Computed values

According to PBEsol on HSE06 geometries, arsenic on the gallium site (As$_{\mathrm{Ga}}$) in zinc-blende gallium arsenide (space group F$\bar{4}$3m) (charge +1, spin 1/2, about Td symmetry, nucleus: As with 3 Ga at 2.47 to 2.48 Å and 1 As at 2.54 Å, with the most spin, mean of 4 alike) has a ⁷⁵As NQCC of 117 MHz and a net spin within the atom's Voronoi cell of 0.136 electrons.